Within HSE06, Au2 Co1 Sc3 (P4/mmm) is found to have a lowest q = 0 optical phonon frequency ν_opt (minus sign if imaginary) of 62.08 cm⁻¹.
zinc-blende BN (under uniaxial strain of +1.2% in the [001] direction) was studied in PBEsol+D3, where its lowest q = 0 optical phonon frequency ν_opt (minus sign if imaginary) equals 1072 cm⁻¹.